orthorhombic Ca3Au9Zn2 in Immm
functional: DFT (r2SCAN)
ε2 at 3 eV excluding the intraband (Drude) term: 6.1
ε2 at 5 eV excluding the intraband (Drude) term: 5.2

Pd12AuIn3 in P4/mmm
functional: DFT (r2SCAN)
ε2 at 0.5 eV excluding the intraband (Drude) term: 144
ε2 at 0.75 eV excluding the intraband (Drude) term: 72
ε2 at 1 eV excluding the intraband (Drude) term: 37
ε2 at 1.25 eV excluding the intraband (Drude) term: 26
ε2 at 1.5 eV excluding the intraband (Drude) term: 25
ε2 at 2 eV excluding the intraband (Drude) term: 18

tetragonal Hf4GeP in P4/mcc
functional: DFT (r2SCAN)
ε2 at 0.5 eV excluding the intraband (Drude) term: 48
ε2 at 0.75 eV excluding the intraband (Drude) term: 28
ε2 at 1 eV excluding the intraband (Drude) term: 24
ε2 at 1.25 eV excluding the intraband (Drude) term: 23
ε2 at 1.5 eV excluding the intraband (Drude) term: 22
ε2 at 2 eV excluding the intraband (Drude) term: 21

orthorhombic Ba2Bi3 in Immm
functional: r2SCAN+rVV10
ε2 at 0.5 eV excluding the intraband (Drude) term: 5.9
ε2 at 0.75 eV excluding the intraband (Drude) term: 4.9
ε2 at 1 eV excluding the intraband (Drude) term: 8.8
ε2 at 1.25 eV excluding the intraband (Drude) term: 12
ε2 at 1.5 eV excluding the intraband (Drude) term: 17
ε2 at 2 eV excluding the intraband (Drude) term: 14

monoclinic SrGaTeO5 in C2/c
functional: DFT (r2SCAN)
ε2 at 0.5 eV excluding the intraband (Drude) term: 13
ε2 at 0.75 eV excluding the intraband (Drude) term: 3.0
ε2 at 1 eV excluding the intraband (Drude) term: 1.2
ε2 at 1.25 eV excluding the intraband (Drude) term: 0.69
ε2 at 1.5 eV excluding the intraband (Drude) term: 0.49
ε2 at 2 eV excluding the intraband (Drude) term: 0.06

tetragonal Sr2Sn2AsP in P4mm
functional: r2SCAN+rVV10
ε2 at 3 eV excluding the intraband (Drude) term: 7.9
ε2 at 5 eV excluding the intraband (Drude) term: 9.5

TaNbMo2 in P4/mmm
functional: DFT (r2SCAN)
ε2 at 3 eV excluding the intraband (Drude) term: 21
ε2 at 5 eV excluding the intraband (Drude) term: 19

Mg4Rh in I4/m
functional: DFT (r2SCAN)
ε2 at 0.5 eV excluding the intraband (Drude) term: 59
ε2 at 0.75 eV excluding the intraband (Drude) term: 42
ε2 at 1 eV excluding the intraband (Drude) term: 37
ε2 at 1.25 eV excluding the intraband (Drude) term: 25
ε2 at 1.5 eV excluding the intraband (Drude) term: 21
ε2 at 2 eV excluding the intraband (Drude) term: 15

cubic Y4GeAs3 in Pm-3m
functional: DFT (r2SCAN)
ε2 at 0.5 eV excluding the intraband (Drude) term: 29
ε2 at 0.75 eV excluding the intraband (Drude) term: 22
ε2 at 1 eV excluding the intraband (Drude) term: 9.7
ε2 at 1.25 eV excluding the intraband (Drude) term: 8.9
ε2 at 1.5 eV excluding the intraband (Drude) term: 9.1
ε2 at 2 eV excluding the intraband (Drude) term: 7.8

orthorhombic NbVMo2 in Pmma
functional: DFT (r2SCAN)
ε2 at 3 eV excluding the intraband (Drude) term: 22
ε2 at 5 eV excluding the intraband (Drude) term: 17

monoclinic Y6AuSe5 in C2/m
functional: DFT (r2SCAN)
ε2 at 0.5 eV excluding the intraband (Drude) term: 31
ε2 at 0.75 eV excluding the intraband (Drude) term: 33
ε2 at 1 eV excluding the intraband (Drude) term: 27
ε2 at 1.25 eV excluding the intraband (Drude) term: 22
ε2 at 1.5 eV excluding the intraband (Drude) term: 16
ε2 at 2 eV excluding the intraband (Drude) term: 8.7

ScMnPt2 in I4/mmm
functional: DFT (r2SCAN)
ε2 at 0.5 eV excluding the intraband (Drude) term: 17
ε2 at 0.75 eV excluding the intraband (Drude) term: 35
ε2 at 1 eV excluding the intraband (Drude) term: 42
ε2 at 1.25 eV excluding the intraband (Drude) term: 32
ε2 at 1.5 eV excluding the intraband (Drude) term: 25
ε2 at 2 eV excluding the intraband (Drude) term: 17

rhombohedral Y8BSe4S3 in R-3m
functional: DFT (r2SCAN)
ε2 at 3 eV excluding the intraband (Drude) term: 3.1
ε2 at 5 eV excluding the intraband (Drude) term: 6.2

orthorhombic Y3Mg2Pd2CuAl in Amm2
functional: DFT (r2SCAN)
ε2 at 3 eV excluding the intraband (Drude) term: 9.7
ε2 at 5 eV excluding the intraband (Drude) term: 5.9

monoclinic Sr2Pd2Ga in C2/c
functional: DFT (r2SCAN)
ε2 at 0.5 eV excluding the intraband (Drude) term: 57
ε2 at 0.75 eV excluding the intraband (Drude) term: 47
ε2 at 1 eV excluding the intraband (Drude) term: 41
ε2 at 1.25 eV excluding the intraband (Drude) term: 31
ε2 at 1.5 eV excluding the intraband (Drude) term: 22
ε2 at 2 eV excluding the intraband (Drude) term: 13

orthorhombic VMoB3 in Cmcm
functional: DFT (r2SCAN)
ε2 at 0.5 eV excluding the intraband (Drude) term: 89
ε2 at 0.75 eV excluding the intraband (Drude) term: 68
ε2 at 1 eV excluding the intraband (Drude) term: 50
ε2 at 1.25 eV excluding the intraband (Drude) term: 37
ε2 at 1.5 eV excluding the intraband (Drude) term: 30
ε2 at 2 eV excluding the intraband (Drude) term: 20

tetragonal Y2TaIr4Ge3 in P-4m2
functional: DFT (r2SCAN)
ε2 at 3 eV excluding the intraband (Drude) term: 15
ε2 at 5 eV excluding the intraband (Drude) term: 11

Sr4Pt3Ge in Pmm2
functional: DFT (r2SCAN)
ε2 at 0.5 eV excluding the intraband (Drude) term: 21
ε2 at 0.75 eV excluding the intraband (Drude) term: 18
ε2 at 1 eV excluding the intraband (Drude) term: 16
ε2 at 1.25 eV excluding the intraband (Drude) term: 13
ε2 at 1.5 eV excluding the intraband (Drude) term: 14
ε2 at 2 eV excluding the intraband (Drude) term: 10

tetragonal Zr10RhSnSb4 in I422
functional: DFT (r2SCAN)
ε2 at 0.5 eV excluding the intraband (Drude) term: 70
ε2 at 0.75 eV excluding the intraband (Drude) term: 58
ε2 at 1 eV excluding the intraband (Drude) term: 42
ε2 at 1.25 eV excluding the intraband (Drude) term: 31
ε2 at 1.5 eV excluding the intraband (Drude) term: 24
ε2 at 2 eV excluding the intraband (Drude) term: 14

orthorhombic Rh3SnBi2 in Cmcm
functional: DFT (r2SCAN)
ε2 at 3 eV excluding the intraband (Drude) term: 11
ε2 at 5 eV excluding the intraband (Drude) term: 9.0

orthorhombic CuAgZn6 in Pmm2
functional: DFT (r2SCAN)
ε2 at 3 eV excluding the intraband (Drude) term: 18
ε2 at 5 eV excluding the intraband (Drude) term: 3.2

tetragonal MgHfNi2 in P4/mmm
functional: DFT (r2SCAN)
ε2 at 3 eV excluding the intraband (Drude) term: 11
ε2 at 5 eV excluding the intraband (Drude) term: 8.4

Mo3Zn3N in Fd-3m
functional: DFT (r2SCAN)
ε2 at 0.5 eV excluding the intraband (Drude) term: 17
ε2 at 0.75 eV excluding the intraband (Drude) term: 24
ε2 at 1 eV excluding the intraband (Drude) term: 26
ε2 at 1.25 eV excluding the intraband (Drude) term: 32
ε2 at 1.5 eV excluding the intraband (Drude) term: 29
ε2 at 2 eV excluding the intraband (Drude) term: 31

orthorhombic CaMg6Ag6 in Immm
functional: DFT (r2SCAN)
ε2 at 0.5 eV excluding the intraband (Drude) term: 131
ε2 at 0.75 eV excluding the intraband (Drude) term: 47
ε2 at 1 eV excluding the intraband (Drude) term: 36
ε2 at 1.25 eV excluding the intraband (Drude) term: 21
ε2 at 1.5 eV excluding the intraband (Drude) term: 11
ε2 at 2 eV excluding the intraband (Drude) term: 5.3

hexagonal Pr2CBr in P63/mmc
functional: DFT (r2SCAN)
ε2 at 3 eV excluding the intraband (Drude) term: 7.3
ε2 at 5 eV excluding the intraband (Drude) term: 5.6

tetragonal Mg4CuIn3 in P4/mmm
functional: DFT (r2SCAN)
ε2 at 3 eV excluding the intraband (Drude) term: 8.2
ε2 at 5 eV excluding the intraband (Drude) term: 2.2

monoclinic CaAu3Si2 in C2/m
functional: DFT (r2SCAN)
ε2 at 0.5 eV excluding the intraband (Drude) term: 81
ε2 at 0.75 eV excluding the intraband (Drude) term: 50
ε2 at 1 eV excluding the intraband (Drude) term: 30
ε2 at 1.25 eV excluding the intraband (Drude) term: 25
ε2 at 1.5 eV excluding the intraband (Drude) term: 20
ε2 at 2 eV excluding the intraband (Drude) term: 14

tetragonal Sr2ZnIn4Ga3 in P-4m2
functional: DFT (r2SCAN)
ε2 at 0.5 eV excluding the intraband (Drude) term: 41
ε2 at 0.75 eV excluding the intraband (Drude) term: 21
ε2 at 1 eV excluding the intraband (Drude) term: 18
ε2 at 1.25 eV excluding the intraband (Drude) term: 24
ε2 at 1.5 eV excluding the intraband (Drude) term: 27
ε2 at 2 eV excluding the intraband (Drude) term: 27

tetragonal ordered CuIn0.5Ga1.5 in P-4m2
functional: DFT (r2SCAN)
ε2 at 3 eV excluding the intraband (Drude) term: 8.5
ε2 at 5 eV excluding the intraband (Drude) term: 4.6

orthorhombic La4Rh3Au in Pmm2
functional: DFT (r2SCAN)
ε2 at 3 eV excluding the intraband (Drude) term: 16
ε2 at 5 eV excluding the intraband (Drude) term: 7.6

CaMg3In4 in P4/mmm
functional: DFT (r2SCAN)
ε2 at 0.5 eV excluding the intraband (Drude) term: 107
ε2 at 0.75 eV excluding the intraband (Drude) term: 83
ε2 at 1 eV excluding the intraband (Drude) term: 64
ε2 at 1.25 eV excluding the intraband (Drude) term: 29
ε2 at 1.5 eV excluding the intraband (Drude) term: 16
ε2 at 2 eV excluding the intraband (Drude) term: 11

tetragonal SrRh2SnBi in P4/nmm
functional: DFT (r2SCAN)
ε2 at 0.5 eV excluding the intraband (Drude) term: 65
ε2 at 0.75 eV excluding the intraband (Drude) term: 41
ε2 at 1 eV excluding the intraband (Drude) term: 34
ε2 at 1.25 eV excluding the intraband (Drude) term: 22
ε2 at 1.5 eV excluding the intraband (Drude) term: 14
ε2 at 2 eV excluding the intraband (Drude) term: 12